Rh solute at the Σ17 (530)[001] symmetrical tilt GB in bcc Mo, Mo substitutional site, 3.0 Å off the boundary plane, 1 solute/0.87 nm² / DFT (r2SCAN) (remark: this method missed its lab check) / dopant or impurity segregation energy, bulk Mo substitutional site as zero (negative if trapped): -0.60 eV